DFT results

| formula | case | method | remark | mean reaction energy (from zero up to this coverage) [eV] |
|---|---|---|---|---|
| initially bare anatase TiO2(101), after adsorbing 0.9 HBr per nm² | reaction HBr(g) → HBr(surface, split or whole), 1.16 nm² cell | HSE06//r2SCAN+rVV10 | not checked against measurements | -0.84 |